Simulation summary

trigonal antimony triiodide(10-11) surface, outermost layer I, subsurface I and Sb by r2SCAN+rVV10 → calculated forbidden gap width at the crystal surface 2.25 eV
NH4V(NH3)O(PO4) (space group P21), (100) surface, ending in H over H and H by r2SCAN+U+rVV10 → calculated forbidden gap width at the crystal surface 2.54 eV
AlN (space group Fm-3m), (110) surface, ending in AlN over AlN by DFT (r2SCAN) → calculated forbidden gap width at the crystal surface 1.68 eV
Ag2FeSiS4 (space group Pc), (010) surface, ending in S over AgFeS by DFT (r2SCAN) → calculated forbidden gap width at the crystal surface 0.80 eV
Na4CdP2 (space group R-3m), (10-11) surface, ending in Na over Na and P by r2SCAN+rVV10 → calculated forbidden gap width at the crystal surface 1.15 eV
Al2(B3O7)(OH) (space group Pnma), (100) surface, ending in H (out of O3H) over O, 2 Al, 2 O, 3 O (out of O3H) and 2 O by DFT (r2SCAN) → calculated forbidden gap width at the crystal surface 5.76 eV
NiP2O6 (space group C2/c), (110) surface, ending in half a plane of Ni over Ni and O by r2SCAN+U → calculated forbidden gap width at the crystal surface 2.93 eV
FeSnF4 (space group P-1), (101) surface, ending in half a plane of Fe over F by r2SCAN+U → calculated forbidden gap width at the crystal surface 2.50 eV
silicon dioxide (SiO2) (space group C2/m), (1 3 0) slab, outermost layer O, subsurface Si by DFT (r2SCAN) → calculated forbidden gap width at the crystal surface 4.09 eV
cesium tetradecahydrononaborate (CsB9H14) (space group P-1), (1 0 0) slab, outermost layer H (out of CsH), subsurface half a plane of H, half a plane of H, Cs (out of CsH) and B by DFT (r2SCAN) → calculated forbidden gap width at the crystal surface 3.79 eV
Cd2CaP2(10-10) surface (space group P-3m1), outermost layer half a plane of Ca, subsurface CdP by DFT (r2SCAN) → calculated forbidden gap width at the crystal surface 1.18 eV
Zr3La4O12(0 1 0) surface (space group P-1), outermost layer O, subsurface ZrO by DFT (r2SCAN) → calculated forbidden gap width at the crystal surface 4.37 eV
Bi2CaO4(0001) surface (space group R-3m), outermost layer Bi, subsurface O by r2SCAN+rVV10 → calculated forbidden gap width at the crystal surface 2.55 eV
BaLaAuTe2S (space group Cmcm), (130) surface, ending in Au over S by r2SCAN+rVV10 → calculated forbidden gap width at the crystal surface 1.10 eV
TaCuAg2Te4(1 0 0) surface (space group P-42m), outermost layer half a plane of Ag, subsurface 2 Te by r2SCAN+rVV10 → calculated forbidden gap width at the crystal surface 1.29 eV
Mg2TiO4 (space group P4122), (001) surface, ending in half a plane of Mg over O by DFT (r2SCAN) → calculated forbidden gap width at the crystal surface 3.58 eV
ordered SrSe0.2S0.8(0 1 0) surface (space group C2/m), outermost layer Sr5SeS4, subsurface Sr5SeS4 by r2SCAN+rVV10 → calculated forbidden gap width at the crystal surface 2.15 eV
InRbS2(1 1 1) surface (space group C2/c), outermost layer In, subsurface 2 Rb by r2SCAN+rVV10 → calculated forbidden gap width at the crystal surface 1.16 eV
MgB7 (space group Imma), (110) surface, ending in half a plane of Mg over 2 B by DFT (r2SCAN) → calculated forbidden gap width at the crystal surface 0.14 eV
NaMnGe2O6 (space group C2/c), (110) surface, ending in O over MnO by r2SCAN+U → calculated forbidden gap width at the crystal surface 0.89 eV
Rb2PtI6 (space group Fm-3m), (111) surface, ending in RbI3 over Pt by r2SCAN+rVV10 → calculated forbidden gap width at the crystal surface 0.45 eV
La2MgRuO6 (space group R-3), (10-11) surface, ending in half a plane of Ru over O by DFT (r2SCAN) → calculated forbidden gap width at the crystal surface 0.00 eV
germanium monotelluride (GeTe) (space group Pnma), (0 0 1) slab, outermost layer Ge, subsurface 2 Te by r2SCAN+rVV10 → calculated forbidden gap width at the crystal surface 0.30 eV
SnAg2BaSe2S2(1 0 0) surface (space group C2), outermost layer Ag, subsurface SeS by r2SCAN+rVV10 → calculated forbidden gap width at the crystal surface 0.54 eV
WCaON2(0 1 0) surface (space group Pmc21), outermost layer O, subsurface Ca by DFT (r2SCAN) → calculated forbidden gap width at the crystal surface 1.77 eV
Sc4Ba3O9(02-27) surface (space group R-3), outermost layer Ba (out of Ba3Sc4O7), subsurface O, Ba2Sc4O7 (out of Ba3Sc4O7) and O by DFT (r2SCAN) → calculated forbidden gap width at the crystal surface 2.62 eV
chalcopyrite InGaP2 (space group I-42d), (110) surface, ending in P over InGa by DFT (r2SCAN) → calculated forbidden gap width at the crystal surface 1.49 eV
thortveitite-type YDS(1 1 1) surface, outermost layer O, subsurface YO by DFT (r2SCAN) → calculated forbidden gap width at the crystal surface 4.84 eV
Al2Ge2O7(0 0 1) surface (space group C2/c), outermost layer Al, subsurface 2 O by DFT (r2SCAN) → calculated forbidden gap width at the crystal surface 4.44 eV
Li2SnS3 (space group C2/c), (001) surface, ending in half a plane of Li over 3 S by DFT (r2SCAN) → calculated forbidden gap width at the crystal surface 1.81 eV
MoZr2O6(0 1 0) surface (space group P-1), outermost layer Zr, subsurface O by r2SCAN+U → calculated forbidden gap width at the crystal surface 0.83 eV
MgSr2N2(1 0 1) surface (space group Ibam), outermost layer Sr, subsurface N by DFT (r2SCAN) → calculated forbidden gap width at the crystal surface 0.51 eV